Simulation summary

Q: What does HISS give for an O vacancy near the interface of SiO2 on Si0.75Ge0.25(110) strained to Si (2.4 Å into the amorphous SiO2 from interface 1, at a site bonded to 2 Si) (remark: one site in one model; a metastable level in HSE06; not converged with the cell's size; the same calculation in HSE06 missed its lab check)?
A: The defect transition level (+2/+1) above EV of Si0.75Ge0.25 is 0.30 eV.

Task: estimate the HISS result for Au on Si's site near the interface of pseudomorphic Si0.75Ge0.25 on Si(001) (2.0 Å into the Si from interface 1, at a site bonded to 4 Si) (remark: one site in one model).
Answer: defect transition level (+1/0) above EV of Si0.75Ge0.25 0.09 eV, defect transition level (0/-1) above EV of Si0.75Ge0.25 0.50 eV and defect transition level (-1/-2) above EV of Si0.75Ge0.25 1.07 eV

Q: What does DFT-r2SCAN give for the germanium interstitial (Ge_i) in the vicinity of the interface between HfO2/SiO2 and Si0.75Ge0.25(001) coherently strained to silicon (0.9 Å into the Si0.75Ge0.25 from interface 4, the lower (001) face of Si0.75Ge0.25 against SiO2, bonded to 3 O at charge +2, bonded to 2 Si at charge -1) (remark: one site in one model; one charge is only metastable; its depth differs with its charge; the same calculation in HSE06 missed its lab check)?
A: The defect transition level (+2/+1) above EV of Si0.75Ge0.25 is -0.39 eV and the defect transition level (+2/0) above EV of Si0.75Ge0.25 is -0.59 eV.